First-principles data

transition-state theory on HSE06-D3(BJ)//r2SCAN+rVV10 predicts that the reaction Ru(cymene)(chd·H)* + H2 → RuH(cymene)* + chd·H2 on β-Si3N4(0001) with 6.0 OH and 6.0 NH per nm², carrying the product of O-H* + Ru(cymene)(chd) → O-Ru(cymene)(chd·H)* (1.50 nm² supercell, gas pressure 10 Pa) (remark: not checked against measurements; the slab has a lower form) has an Ea,des of the gaseous product at 250 °C (Arrhenius) of 0.38 eV and a log10 of the desorption rate constant of the gaseous product in s⁻¹ at 250 °C of 12.9. transition-state theory on r2SCAN+rVV10 predicts that the reaction C4H7O2* + H2O → nPrCOOH + OH* at a full inhibitor layer of butanoic acid (bound by nPrCOOH + OH* → C4H7O2* + H2O; 3.4 per nm²) on non-crystalline SiO₂ with 4.1 surface OH groups per square nanometer (1.45 nm² supercell, gas pressure 10 Pa) (remark: this method missed its lab check on layers' densities and losses; one patch of a glass that a learned potential made; the slab has a lower form) has an Ea,des of the gaseous product at 250 °C (Arrhenius) of 1.07 eV, a log10(A_des / s⁻¹) for the gaseous product at 250 °C of 19.0 and a log10 of the desorption rate constant of the gaseous product in s⁻¹ at 250 °C of 8.8.